Computed values

Crystal & Case & Method & Remark & Log10 of the rate constant of crossing the barrier in s⁻¹ (400 °C) & Log10 of the rate constant of crossing the barrier in s⁻¹ (600 °C) & Log10 of the rate constant of crossing the barrier in s⁻¹ (800 °C) & Log10 of the rate constant of crossing the barrier in s⁻¹ (1000 °C) \\
\hline
hydrogen-terminated Si(001)-2×1 surface & reaction H* + H* → H2(g) (recombinative desorption) at the two atoms of one dimer (Si-H and Si-H), 2.36 nm² cell & transition-state theory on HSE06-D3(BJ)//r²SCAN+rVV10 with a ωB97M-V cluster correction & r2SCAN+rVV10 missed its lab check on barriers & -7.5 & -2.7 & 0.3 & 2.4 \\
otherwise uncovered silicon (001) surface with 2×1 periodicity & reaction SiH2Cl* → SiHCl* + H* (decomposition of an adsorbed fragment; the group's H moves to a surface Si atom that is three or more bonds from its site, and its Si atom bonds to a surface Si atom that is two bonds from its site) at the two atoms of one dimer (Ge-SiH2Cl and Ge-Cl), 2.36 nm² cell & transition-state theory on RPBE//r²SCAN+rVV10 & r2SCAN+rVV10 missed its lab check on barriers; a lower path may exist; other bonds change too & 0.1 & 2.9 & 4.7 & 5.9 \\